DFT results

* tetragonal HfTiN$_2$ (hafnium titanium nitride) [P4/mmm], on the lattice of HfZrN2: MACE-MPA-0 (machine-learned potential) elastic constant C$_{44}$ 108.5 GPa, Poisson's ratio (Hill) 0.260, longitudinal acoustic velocity (polycrystalline average) 6.032 km s⁻¹, isotropic aggregate V$_S$ 3.437 km s⁻¹, Debye temperature from elastic wave velocities 497.6 K
* antiperovskite Sc3InC [Pm-3m]: PBEsol longitudinal acoustic velocity (polycrystalline average) 6.866 km s⁻¹, isotropic aggregate V$_S$ 4.317 km s⁻¹, Debye temperature from elastic wave velocities 537.7 K
* zincblende ZnS [F$\bar{4}$3m]: LDA Poisson's ratio (Hill) 0.317, longitudinal acoustic velocity (polycrystalline average) 5.490 km s⁻¹, isotropic aggregate V$_S$ 2.842 km s⁻¹, Debye temperature from elastic wave velocities 355.2 K [experiment: Poisson's ratio = 0.29 (sphalerite, CVD material), longitudinal speed of sound = 5.38 km/s (sphalerite), transverse speed of sound = 2.56 km/s (sphalerite, mean value for mineral), Debye temperature = 315 K (cubic, 300 K)]
* monoclinic B$_4$P$_2$AsSb [Cm]: MACE-MPA-0 (machine-learned potential) Debye temperature from elastic wave velocities 536.3 K
* cubic LiO$_2$ (lithium oxide) [Fd$\bar{3}$m]: PBE mass density 1.319 g/cm3, average nearest-neighbor distance 1.981 Å, a-axis lattice constant 9.222 Å, mean bond length between the Li site and its 6 nearest neighbours 1.981 Å
* ZrTe2, sheet: PBEsol work function Φ 4.92 eV
* cubic BaTiO3 [Pm-3m], at 2 GPa: GW (G₀W₀@PBE) calculated min. direct gap 3.112 eV [experiment: BaTiO3 (Pm-3m) at ambient pressure: band gap = 3.41 eV (thermal gap from high-temperature equilibrium conductivity (above 600 C), conductivity minimum vs PO2)]
* SrFe2Al9 [P6/mmm]: PBE magnetization M 0.00 μB per atom